optB88-vdW predicts that a (001) slab of lithium oxide in P4₂/mnm, #136 (18.4 Å film) has an ionization energy of 5.32 eV.

HSE06 hybrid DFT predicts that Ta₂MoCN₂ in Pm, #6 has a N(E) within ~0.4 eV of EF of 0.141 states/eV per atom.

r2SCAN meta-GGA gives La₂Y₂BiSb in Imma, #74 an E_f of -0.95 eV/atom.

DFT (PBEsol) predicts that a (110) slab of Sr₂Zn₃ in Cmce, #64 (7.4 Å film) has a work function of 2.76 eV.

DFT (PBEsol) gives a (112̄0) slab of Sc₂AuGa₃ in P3m1, #156 (8.6 Å film) an E_surf of 1.52 J m-2.

DFT (PBEsol) gives a (112̄0) slab of Mg₂Cd₃Se₃Te₂ in R3m, #160 (8.8 Å film) a conduction band minimum below the vacuum level of 4.02 eV.

HSE06 hybrid DFT predicts that a (001) slab of CaLaAgSe₃ in P2₁/m, #11 (17.9 Å film) has an ionization energy of 5.49 eV.

r2SCAN-L predicts that a Ca_{Mg} center in MgLaY in I4mm, #107 (1 in 9) has a N(E) within ~0.4 eV of EF of 1.256 states/eV per atom.